Computed values

[B3LYP-D4/C-PCM with no outer waters] aqueous [Ag(C3H4N2)2]⁺, linear, singlet, ligand bound by 2 ring N, protonated at ring N ×2; ligand, in any protonation state: imidazole: bond length from Ag to the ligand's ring N = 2.095 Å